DFT results

Formula & Symmetry & Method & Theoretical band gap [eV] \\
\hline
rhombohedral Fe4Ge2Ta & R3m & GGA-PBE & 0.00 \\
monoclinic GeIrNaO5 & C2/c & r2SCAN+rVV10 & 0.00 \\
Al(CO3)(OH) & Cc & HSE & 7.05 \\
trigonal BeBr4Li2 & P-3m1 & r2SCAN+rVV10 & 5.30 \\